First-principles data

Zr₂PtPdGa₂ in P6̄m2, hexagonal, (112̄0)-oriented surface, film 11.2 angstroms in thickness by optPBE-vdW → work function 4.68 eV
Mn4ZnGaC2 in P-6m2 by DFT-PBEsol → cell volume per atom 10.7 Å³/atom
Sc2Ni4Pt4ZnAu in Pmm2 by DFT-r2SCAN → cell volume per atom 14.8 Å³/atom
HfNb₂Ge in Cmcm, orthorhombic, (001)-oriented surface, film 4.1 angstroms in thickness by DFT-HSE06 → average DOS within approximately ±0.2 eV of the Fermi level 0.801 states/eV per atom